First-principles data

Within mBEEF, GaAlSb2 (I-42d) is found to have a formation energy of -0.24 eV atom⁻¹.
CoPd7 (I4/mmm) was studied in HSE06 hybrid DFT, where its formation energy equals -0.20 eV atom⁻¹.